{"formula": "metathesis reaction HfH₃F + BH₃ → HfH₄ + BH₂F in the gas phase", "xc": "collision-limit rate theory on ωB97M-V//ωB97X-D3(BJ)", "remark": "not checked against measurements; no saddle was found, and the real rate may be far lower; the pair may be trapped as a complex", "log10 of an upper limit on the reaction probability per collision at 100 °C in the high-pressure limit": -14.6, "log10 of an upper limit on the reaction probability per collision at 200 °C in the high-pressure limit": -11.6, "log10 of an upper limit on the reaction probability per collision at 300 °C in the high-pressure limit": -9.6, "log10 of an upper limit on the reaction probability per collision at 400 °C in the high-pressure limit": -8.2}
{"formula": "lanthanum and vanadium co-doped HfO₂, antipolar orthorhombic phase (Pbca), at 3.12% and 3.12% of cation sites, respectively", "case": "0 GPa, Hf₃₀LaVO₆₄ quasirandom supercell, single configuration", "xc": "r2SCAN+rVV10", "mean atomic charge of La from Bader analysis [e]": 2.15, "mean atomic charge of Hf from Bader analysis [e]": 2.73, "mean atomic charge of V from Bader analysis [e]": 2.34, "mean atomic charge of O from Bader analysis [e]": -1.35}
{"formula": "MoSi₂", "sg": "I4/mmm", "case": "palladium diffusing interstitially", "xc": "DFT (r2SCAN)", "transition-state palladium magnetic moment [μ_B]": 0, "transition-state relaxation volume [Å^3]": 28.6, "nearest palladium-silicon distance at the transition state [Å]": 2.14, "nearest palladium-molybdenum distance at the transition state [Å]": 2.47}
{"formula": "4H-SiC", "sg": "P6₃mc", "case": "sulfur–vacancy complex (S_C–V_Si), 4H polytype, charge 0, spin 1, on the hexagonal site of C and the hexagonal site of Si, about Cs symmetry, nucleus: S with 3 Si at 2.16 to 2.17 Å, part of the defect, 3.04 Å from the atom with the most spin", "xc": "DD-PBE0 on HSE06 geometries", "quadrupole coupling constant (QCC) eQV_zz/h for sulfur-33 [MHz]": 11.6, "integrated spin magnetization in the atom's Voronoi volume [electrons]": 0.024}